According to r²SCAN, RbAl(OH)4 (space group I-4, No. 82) has a computed smallest direct band-gap energy Eg,dir of 5.69 eV.
At the HSE06 level, BiBO3 (space group R-3c) shows a computed energy gap of 3.73 eV.